an M-phase (P21/c) ZrO2 (001) film with 4 layers of metal ions and vacuum on both sides (per face and per 27 Å² cell: 2 O exchanged, each for 2 F) was studied in one-shot HSE06 on r²SCAN+rVV10 orbitals and geometries (remark: not checked against measurements), where its specific surface energy (mean of both faces, relative to the crystal and free HF and H2O at 0 K) equals -0.97 J/m^2, its E_rel w.r.t. bulk monoclinic P21/c, HF(g) and H2O(g) at 0 K equals -406.0 meV per cation, its reaction energy ΔEr of the pristine film with HF, releasing H2O, per O replaced by 2 F (negative if favourable) equals -2.026 eV and its Δ(E_vac − E_VBM) relative to the bare film (bulk VBM, mean of the two faces) equals 1.70 eV.
The (331) surface plane of nickel silicide NiSi2 (unreconstructed fluorite lattice, miscut from (111), terraces capped by a whole Si-Ni-Si triple layer, energetically preferred edge in PBEsol with chemical potentials halfway between their limits, 6-coordinate Ni as the most undercoordinated atom, bulk stoichiometry preserved) was studied in LDA on rescaled PBEsol geometries (remark: not checked against measurements), where its specific surface energy equals 1.42 J/m^2.
Within PBEsol on r²SCAN+rVV10 geometries, a free-standing rutile (P42/mnm) TiO2(101) slab with 6 cation layers (without adsorbed species) (remark: not checked against measurements) is found to have a specific surface energy (mean of both faces) of 1.13 J/m^2 and a magnitude of the vacuum-level step across the film of 0.01 eV.
Within optB88-vdW//rev-vdW-DF2, the (0001) surface plane of titanium silicide Ti5Si3 (space group P6_3/mcm, no. 193) (outer planes as cut: Ti3Si3/Ti2/Ti3Si3/Ti2 at depths of 0.0/1.3/2.6/3.8 Å) (remark: not checked against measurements) is found to have a specific surface energy (at mid-range chemical potentials) of 2.00 J/m^2.
The (335) surface plane of cobalt silicide CoSi2 (structure: fluorite (C1), reconstruction: none, vicinal to: (111), terrace termination: full Si-Co-Si layer, edge termination: lowest in PBEsol energy at mid-range μ, least coordinated atom: Si (CN 5), Si surplus over bulk and terraces: 1 per period) was studied in r²SCAN+rVV10 on rescaled PBEsol geometries (remark: not checked against measurements), where its specific surface energy (chemical potentials midway between the pure elements' limits) equals 2.19 J/m^2.
a free-standing (101) slab of polar orthorhombic (Pca21) HfO2 with 8 cation layers (P along [001], double-sided H2O adsorption (3 per face) with 1 H⁺ removed at P+ and re-adsorbed at P−, all per 36 Å² cell) was studied in LDA on r²SCAN+rVV10 geometries (remark: not checked against measurements), where its specific surface energy (mean of both faces, relative to the crystal and free H2O at 0 K) equals -0.44 J/m^2, its energy above the monoclinic bulk (space group P21/c), with H2O referenced to the free molecule at 0 K equals -76.5 meV per cation, its bulk energy difference ΔE, parent phase minus monoclinic (P21/c) phase equals 48.6 meV per cation and its ΔE per cell for H2O uptake by the bare film (ΔE < 0 is favorable) equals -12.025 eV.
a free-standing (001) film of 6 cation layers cut from β (C2/m) Ga2O3 (indexed on a 12.2 × 3.0 × 5.8 Å cell, 2×1 cell, with 2 H2O taken up on each face per 37 Å² cell) was studied in PBEsol on r²SCAN+rVV10 geometries (remark: the same calculation in r2SCAN+rVV10 missed its lab check), where its specific surface energy (mean of both faces, relative to the crystal and free H2O at 0 K) equals -0.23 J/m^2 and its E_ads per H2O on the clean slab (negative if exothermic) equals -1.918 eV.
The (3 3 -1) face of Ni-Al compound NiAl (space group Pm-3m, no. 221) (vicinal of (110), no reconstruction, lowest-energy step termination at mid-range μ in PBEsol, lowest CN = 7 (Al), Al step excess of +0.5 atoms per period over bulk and terrace contributions) was studied in LDA on rescaled PBEsol geometries (remark: not checked against measurements), where its specific surface energy (chemical potentials midway between the pure elements' limits) equals 2.05 J/m^2.
Within LDA on r²SCAN+rVV10 geometries, a freestanding AlN thin film with (10-10) orientation and 6 cation layers derived from the wurtzite structure (P63mc) ((2×1) surface cell of 31 Å², 3 H2O adsorbed per side) (remark: the same calculation in r2SCAN+rVV10 missed its lab check) is found to have a specific surface energy (mean of both faces, relative to the crystal and free H2O at 0 K) of -1.92 J/m^2 and an E_ads per H2O on the clean slab (negative if exothermic) of -2.809 eV.
Within RPBE//rev-vdW-DF2, the (001) surface of VAl3 (space group I4/mmm) (outer planes as cut: AlV/Al2/AlV/Al2 at depths of 0.0/2.1/4.1/6.2 Å, axes: 3.8 × 3.8 × 8.3 Å) (remark: not checked against measurements) is found to have a specific surface energy (at mid-range chemical potentials) of 2.06 J/m^2.
The (100) surface plane of molybdenum silicide Mo3Si (space group Pm-3n, no. 223) (outer planes as cut: Mo2Si/Mo/Mo2Si/Mo at depths of 0.0/1.2/2.4/3.7 Å) was studied in r²SCAN+rVV10//rev-vdW-DF2 (remark: not checked against measurements), where its specific surface energy (at mid-range chemical potentials) equals 2.84 J/m^2.
Within RPBE//rev-vdW-DF2, the (001) surface plane of scandium silicide ScSi (space group Cmcm, no. 63) (axes: 4.0 × 9.9 × 3.7 Å) (remark: not checked against measurements) is found to have a specific surface energy of 1.22 J/m^2.
a cubic MgO (100) slab model (rock salt, Fm-3m, 8 cation layers, no substrate) (2×2 cell, with 1 × (O replaced by 2 F) on each face per 35 Å² cell) was studied in LDA on r²SCAN+rVV10 geometries (remark: not checked against measurements), where its specific surface energy (mean of both faces, relative to the crystal and free HF and H2O at 0 K) equals 0.59 J/m^2, its energy relative to the bulk rock salt (Fm-3m) phase and free HF and H2O at 0 K equals 81.1 meV per cation, its reaction energy ΔEr of the pristine film with HF, releasing H2O, per O replaced by 2 F (negative if favourable) equals -1.315 eV and its magnitude of the vacuum-level step across the film equals 0.00 eV.
The (211) surface plane of molybdenum silicide MoSi2 (space group I4/mmm, no. 139) (outer planes as cut: Mo/Si/Si/Mo at depths of 0.0/0.5/0.9/1.4 Å, axes: 3.2 × 3.2 × 7.9 Å) was studied in rev-vdW-DF2 (remark: not checked against measurements), where its specific surface energy (at mid-range chemical potentials) equals 3.14 J/m^2, its specific surface energy (Si-poor limit) equals 2.99 J/m^2 and its specific surface energy (Si-rich limit) equals 3.29 J/m^2.
Within one-shot HSE06 on r²SCAN+rVV10 orbitals and geometries, a freestanding ZnO thin film with (10-10) orientation and 3 cation layers derived from the wurtzite structure (P63mc) (without adsorbed species) (remark: not checked against measurements) is found to have a specific surface energy (mean of both faces) of 1.00 J/m^2 and a ΔE vs. bulk WZ (P63mc) of 348.7 meV per cation.
The (001) surface of CuAl (space group C2/m) (outer planes as cut: Cu/Cu/Al/AlCu at depths of 0.0/0.1/1.3/1.4 Å, axes: 12.1 × 4.1 × 6.9 Å) was studied in optB88-vdW//rev-vdW-DF2 (remark: not checked against measurements), where its specific surface energy (at mid-range chemical potentials) equals 1.60 J/m^2.
Within RPBE//rev-vdW-DF2, the (201) surface of PtSi (space group Pnma) (outer planes as cut: Si/Pt/PtSi/PtSi at depths of 0.0/0.3/0.6/1.7 Å, axes: 5.7 × 3.6 × 6.0 Å) (remark: not checked against measurements) is found to have a specific surface energy of 1.38 J/m^2.
a free-standing fluorite-type CeO2 (Fm-3m) nanosheet with (110) faces and 8 cation layers (per face and per 42 Å² cell: 1 O exchanged, each for 2 F) was studied in r²SCAN+rVV10 (remark: not checked against measurements), where its specific surface energy (mean of both faces, relative to the crystal and free HF and H2O at 0 K) equals 0.55 J/m^2, its energy relative to the bulk cubic (fluorite, Fm-3m) phase and free HF and H2O at 0 K equals 178.7 meV per cation, its reaction energy ΔEr of the pristine film with HF, releasing H2O, per O replaced by 2 F (negative if favourable) equals -2.300 eV, its magnitude of the vacuum-level step across the film equals 0.00 eV and its Δ(E_vac − E_VBM) relative to the bare film (bulk VBM, mean of the two faces) equals 2.33 eV.
an M-phase (P21/c) Hf0.5Zr0.5O2 (011) film with 16 layers of metal ions and vacuum on both sides (interleaved Hf and Zr atomic planes, adsorbate-free) was studied in PBEsol in Quantum ESPRESSO on r²SCAN+rVV10 geometries (remark: not checked against measurements), where its specific surface energy (mean of both faces) equals 1.56 J/m^2.
an unsupported 8-cation-layer slab model of the (01-12) surface of α-Al2O3 (corundum, R-3c) (-2% biaxially strained bare slab, indexed to a 4.8 × 4.8 × 13.0 Å cell) was studied in one-shot HSE06 on r²SCAN+rVV10 orbitals and geometries (remark: not checked against measurements), where its specific surface energy (mean of both faces, relative to the equally strained crystal) equals 1.85 J/m^2, its energy relative to the bulk α (corundum, R-3c) phase without strain equals 366.2 meV per cation and its energy of the equally strained crystal that it was cut from relative to the bulk α (corundum, R-3c) phase without strain equals 29.3 meV per cation.
Within rev-vdW-DF2, the (100) surface of PdAl (space group P213) (outer planes as cut: AlPd/AlPd/Al/Pd at depths of 0.0/1.5/2.4/2.5 Å) (remark: not checked against measurements) is found to have a specific surface energy of 2.09 J/m^2.
The (110) surface plane of nickel silicide Ni2Si (space group Pnma, no. 62) (outer planes as cut: Si/Ni/Ni/Ni at depths of 0.0/0.1/0.5/0.8 Å, axes: 5.0 × 3.7 × 7.0 Å) was studied in r²SCAN+rVV10//rev-vdW-DF2 (remark: not checked against measurements), where its specific surface energy equals 2.51 J/m^2.
a free-standing rutile (P42/mnm) GeO2(100) slab with 5 cation layers (without adsorbed species) was studied in r²SCAN+rVV10 (remark: not checked against measurements), where its specific surface energy (mean of both faces) equals 1.47 J/m^2, its total energy minus that of the bulk rutile (P42/mnm) phase equals 465.6 meV per cation and its magnitude of the vacuum-level step across the film equals 0.00 eV.
The (20-21) surface plane of vanadium silicide VSi2 (space group P6_222, no. 180) (outer planes as cut: VSi2/Si/VSi/VSi2 at depths of 0.0/0.6/0.7/1.3 Å) was studied in r²SCAN+rVV10//rev-vdW-DF2 (remark: not checked against measurements), where its specific surface energy equals 2.62 J/m^2.